Computed values

formula & case & functional & remark & mean energy of the lowest majority-spin V d level in the conduction band above the valence band edge [eV] & bottom of the lowest majority-spin V d level in the conduction band, above the valence band edge [eV] & top of the lowest majority-spin V d level in the conduction band above the valence band edge [eV] & fractional occupation of the lowest-energy majority-spin V d level in the CB [%] & V weight of the lowest majority-spin V d level in the conduction band [%] \\
\hline
rhombohedral InGaZnO4 (R3m) with V substituting for 11.1% of the Zn (1.4×10²¹ dopants per cm³) & gallium and zinc occupying different crystal layers, neutral dopant superlattice, r2SCAN cell parameters of the undoped host, SOC excluded & r2SCAN & not checked against measurements & 2.02 & 2.01 & 2.04 & 100 & 83 \\